{"compound": "barium metaantimonate", "space_group": "P-31m", "system": "neutral vacant Sb site, 27-atom cell, chemical potentials of the pure elements", "method": "SevenNet-l3i5 (machine-learned potential)", "defect formation enthalpy ΔH_f [eV]": 12.76}
{"compound": "Zn4S3Se", "space_group": "P3m1", "system": "neutral S antisite on the Se site, 32-atom cell, chemical potentials of the pure elements", "method": "GGA-PBEsol", "remark": "doubtful: it includes the strain energy of another functional's geometry", "defect formation enthalpy ΔH_f [eV]": -0.24}
{"compound": "tungsten tetraboride", "space_group": "Immm", "system": "neutral interstitial H, 40-atom host supercell, W-rich regime", "method": "PET-MAD-S 1.6 (machine-learned potential)", "defect formation enthalpy ΔH_f [eV]": 1.57}
{"compound": "MgKP", "space_group": "P4/nmm", "system": "neutral vacant K site, 24-atom cell, chemical potentials of the pure elements", "method": "r²SCAN", "remark": "doubtful: it includes the strain energy of another functional's geometry", "defect formation enthalpy ΔH_f [eV]": 2.13}
{"compound": "chlorargyrite (silver monochloride)", "system": "neutral vacant Ag site, 32-atom host supercell, Ag-rich regime", "method": "LDA", "defect formation enthalpy ΔH_f [eV]": 0.01}
{"compound": "hexagonal trisodium bismuthide", "space_group": "P6_3/mmc", "system": "neutral Bi interstitial, 24-atom host supercell, Bi-rich regime", "method": "r2SCAN+D4", "remark": "doubtful: it includes the strain energy of another functional's geometry", "defect formation enthalpy ΔH_f [eV]": 0.60}
{"compound": "Hf2Zr3N5", "space_group": "C2/m", "system": "neutral N interstitial, 30-atom cell, from the pure elements", "method": "GGA-PBE", "defect formation enthalpy ΔH_f [eV]": 2.90}
{"compound": "NbTaAl2O8", "space_group": "Cm", "system": "neutral vacant O site (site 4 of 8), 36-atom cell, chemical potentials of the pure elements", "method": "GGA-PBEsol", "defect formation enthalpy ΔH_f [eV]": 6.29}
{"compound": "Sn6CuAu5", "space_group": "P-3m1", "system": "neutral vacant Sn site (site 1 of 3), 36-atom cell, chemical potentials of the pure elements", "method": "r²SCAN", "remark": "doubtful", "defect formation enthalpy ΔH_f [eV]": 1.03}
{"compound": "Sn2GeSiO8", "space_group": "Cmmm", "system": "neutral O vacancy (next to 1 Si and 2 Sn), 24-atom cell, from the pure elements", "method": "GGA-PBE", "defect formation enthalpy ΔH_f [eV]": 3.38}
{"compound": "Sn2Ge2SSe3", "space_group": "Pm", "system": "neutral vacant Se site (site 4 of 6), 32-atom cell, chemical potentials of the pure elements", "method": "PET-OMAD-S (machine-learned potential)", "remark": "doubtful: it includes the strain energy of another functional's geometry", "defect formation enthalpy ΔH_f [eV]": 2.20}
{"compound": "VNb2HfC4", "space_group": "R3m", "system": "neutral vacant vanadium site, 32-atom cell, chemical potentials of the pure elements", "method": "GGA-PBE", "defect formation enthalpy ΔH_f [eV]": 5.43}
{"compound": "tausonite (strontium titanium trioxide)", "system": "neutral vacant Sr site, 40-atom cell, chemical potentials of the pure elements", "method": "RPBE", "remark": "doubtful: it includes the strain energy of another functional's geometry", "defect formation enthalpy ΔH_f [eV]": 7.78}
{"compound": "Ni4As3Se5", "space_group": "R3", "system": "neutral As-on-Se antisite (site 3 of 3), 24-atom cell, from the pure elements", "method": "PET-OMat-S (machine-learned potential)", "defect formation enthalpy ΔH_f [eV]": -0.21}
{"compound": "Al3GaN4", "space_group": "Pmn2_1", "system": "neutral vacant Al site (site 2 of 3), 32-atom cell, chemical potentials of the pure elements", "method": "MACE-MPA-0 (machine-learned potential)", "defect formation enthalpy ΔH_f [eV]": 8.04}
{"compound": "GeSi5N8", "space_group": "I-4", "system": "neutral vacant N site (next to 1 Ge and 2 Si), 28-atom cell, chemical potentials of the pure elements", "method": "GGA-PBE", "remark": "doubtful", "defect formation enthalpy ΔH_f [eV]": 3.96}